First-principles data

Within r²SCAN, CrInLa3S7 in P1 is found to have a rms displacement at 298 K (La, a) of 0.115 Å, a rms displacement at 298 K (La, b) of 0.094 Å, a rms displacement at 298 K (La, c) of 0.093 Å, a rms displacement at 298 K (In, a) of 0.088 Å, a rms displacement at 298 K (In, b) of 0.114 Å and a rms displacement at 298 K (In, c) of 0.113 Å.
Within HSE06 + SOC, p-type carriers in Al6Ca5O14 in Cmc21 (remark: The holes are so heavy that they may hop rather than move in bands, which the calculation assumes) is found to have a Seebeck coefficient at 600 K (doping 1e+18 per cm³) of 815 μV/K, a Seebeck coefficient at 600 K (doping 1e+19 per cm³) of 616 μV/K, a Seebeck coefficient at 600 K (doping 1e+20 per cm³) of 418 μV/K and a Seebeck coefficient at 600 K (doping 1e+21 per cm³) of 222 μV/K.
P-type carriers in B3CaGaO7 in Cmme was studied in r²SCAN + SOC, where its Seebeck coefficient at 900 K (doping 1e+18 per cm³) equals 815 μV/K, its Seebeck coefficient at 900 K (doping 1e+19 per cm³) equals 617 μV/K, its Seebeck coefficient at 900 K (doping 1e+20 per cm³) equals 420 μV/K and its Seebeck coefficient at 900 K (doping 1e+21 per cm³) equals 230 μV/K.
ordered Ga0.2Al0.8Sb in Imm2 was studied in r²SCAN+rVV10, where its highest mode slope equals 6.4 cm-1/GPa, its highest mode Gruneisen parameter equals 1.12, its least Gruneisen parameter of modes from 50 cm-1 equals -1.6 and its bulk modulus equals 57 GPa.
Within HSE06 + SOC, CB electrons in HSeY in P-6m2 is found to have a highest power factor over relaxation time (300 K) of 4.3 ×10¹⁰ W/(m K² s), a highest power factor over relaxation time (600 K) of 24 ×10¹⁰ W/(m K² s) and a highest power factor over relaxation time (900 K) of 65 ×10¹⁰ W/(m K² s).
Within r²SCAN+U, O6Sc2TiV in R3 (calculated at 300 K) is found to have a median free path (heat carriers) of 62 nm, a median speed (heat carriers) of 4.3 km/s and a median lifetime (heat carriers) of 12 ps.
Within r²SCAN, Cu3Au-type Pt3Sc is found to have a vibrational free energy (50 K) of 27 meV/atom, a vibrational free energy (100 K) of 22 meV/atom, a vibrational free energy (200 K) of 1 meV/atom, a vibrational free energy (298 K) of -31 meV/atom, a vibrational free energy (600 K) of -174 meV/atom and a vibrational free energy (1000 K) of -423 meV/atom.
Li2S4SnSr in I-42m was studied in r²SCAN, where its highest phonon frequency equals 425 cm-1, its highest longitudinal phonon frequency at gamma equals 425 cm-1, its mean phonon frequency equals 216 cm-1, its Debye temperature of the mean phonon frequency equals 414 K, its widest phonon gap equals 64 cm-1 and its zero point energy equals 40.1 meV/atom.